Crystal, Symmetry, System, Theory, Result
Mo (molybdenum), "Im-3m, no. 229", "ordered alloy with Ca substituting for 1 of 16 Mo atoms, uncharged Mo₁₅Ca ordered cell, symmetry Pm-3m", GGA-PBEsol, average lattice parameter a referred to the host unit cell 3.151 Å
InP, F-43m, "ordered alloy with Y on 1 of 8 In sites, neutral In7YP8 cell of symmetry F-43m", RPBE, average lattice parameter a referred to the host unit cell 6.068 Å
GaN, P63mc, "ordered alloy with Si on 1 of 8 Ga sites, wurtzite structure, neutral Ga7SiN8 cell of symmetry P3m1", RPBE, average lattice parameter a referred to the host unit cell 3.236 Å; average lattice constant ⟨c⟩ in terms of the host cell 5.287 Å